moissanite-6H (SiC), initially P63mc / DFT-PBE / heat of formation -0.27 eV per atom [expt.: formation enthalpy -65.2 kJ/mol (6H, 298 K)]
Al3AsSb2 [P3m1, #156] / DFT-PBEsol / heat of formation -0.19 eV per atom